DFT results

We ran GGA-PBEsol on MgInAlO4 (space group R3m) (-2.4% uniaxial strain along [0001]) and found that its hole mass (harmonic mean over directions) is 2.774 m_e, its energy relative to the unstrained cell is 4.280 meV/atom and its uniaxial stress, positive in tension is -4.899 GPa.
We ran HSE06@PBE on Sb2STe2 (space group R3m) (+1% biaxial strain in the (0001) plane, other dimensions held) (remark: doubtful: the k-points may have missed a band edge, or a crossing of bands) and found that its theoretical band gap is 0.66 eV.
We ran GGA-PBE on zinc-blende gallium antimonide and found that its bulk modulus is 45 GPa. In the lab, GaSb (F-43m) shows a bulk modulus of 56.5 GPa.
When InGa6AlN8 (space group Cm) is calculated with GGA-PBEsol, the hole mass (harmonic mean over directions) is 0.530 m_e.
We ran RPBE on a sheet of InSbSe3 (remark: doubtful) and found that its ionization potential is 5.39 eV.
When a nanosheet of niobium diselenide (NbSe2) (uniaxially strained by +2% along a shortest lattice vector) is calculated with rev-vdW-DF2, the density of states within about 0.2 eV of the Fermi level is 0.702 states/eV per atom.
When monoclinic CSi2N4 (space group P21/m, No. 11) (uniaxial ε_[010] = +2%, ε_⊥ = 0) is calculated with HSE06@PBE, the theoretical smallest direct gap is 3.621 eV.
When orthorhombic Ga2LiNaSe4 (space group C2221, No. 20) (uniaxially strained by +1.5% along [010]) is calculated with GGA-PBEsol, the longest distance from Li to its first shell of neighbours is 2.633 Å and the mean transverse strain is -0.358 %.
We ran GGA-PBEsol on SnGeTe2 (space group R-3m) (+2% uniaxial strain along [11-20], other dimensions held) (remark: doubtful: the gap is so narrow that the bands may be crossed or inverted) and found that its theoretical band gap is 0.07 eV.
We ran GGA-PBEsol on monoclinic RuHfSr2O6 (space group C2/m, No. 12) (biaxially strained by +1% in the (100) plane) and found that its lattice constant a is 9.747 Å, its lattice constant b is 5.683 Å, its lattice constant c is 5.729 Å, its density is 7.107 g/cm³, its mean distance to the nearest neighbour is 2.105 Å and its shortest distance from O to its first shell of neighbours is 1.965 Å.
We ran LDA (VWN) on trigonal molybdenum sulfide selenide (MoSeS) (space group P-3m1, No. 164) (biaxially strained by -0.8% in the (0001) plane) and found that its theoretical smallest direct gap is 0.857 eV.
When tetragonal GaCuSi (space group P4/nmm, No. 129) (biaxially strained by -4.5% in the (001) plane) is calculated with GGA-PBE, the lattice constant a is 4.030 Å, the lattice constant c is 5.886 Å, the density is 5.604 g/cm³, the mean distance to the nearest neighbour is 2.471 Å, the shortest distance from Si to its first shell of neighbours is 2.419 Å and the longest distance from Si to its first shell of neighbours is 2.577 Å.
When rhombohedral BiKO2 (space group R-3m, No. 166) (at p = 2.5 GPa) is calculated with r²SCAN+D3(BJ) (remark: doubtful), the hole mass (harmonic mean over directions) is 2.037 m_e.
We ran SevenNet-l3i5 (machine-learned potential) on trigonal ZnHgMgO3 (space group P3m1, No. 156) and found that its volume is 11.5 Å³ per atom.
We ran PW91 on orthorhombic PZT 50/50 (Pb2ZrTiO6) (space group Pmm2, No. 25) (Pm starting geometry) (remark: doubtful: it includes the strain energy of another functional's geometry) and found that its energy relative to the Pmm2 structure is -0.19 meV/atom.
When marcasite-type OsAs2 (biaxially strained by +1.5% in the (010) plane) is calculated with HSE06@PBE, the theoretical smallest direct gap is 1.483 eV.